Calculated properties

compound; method; remark; rate per path of hopping in the easiest direction (25 °C) [s⁻¹]; rate per path of hopping in the easiest direction (100 °C) [s⁻¹]; rate per path of hopping in the easiest direction (250 °C) [s⁻¹]; rate per path of hopping in the easiest direction (400 °C) [s⁻¹]
lone Sb ad-atom on Rh(100); transition-state theory on RPBE with r2SCAN+rVV10's prefactor; the same calculation in r2SCAN+rVV10 missed its lab check on barriers; 0.00031; 0.50; 2200; 230000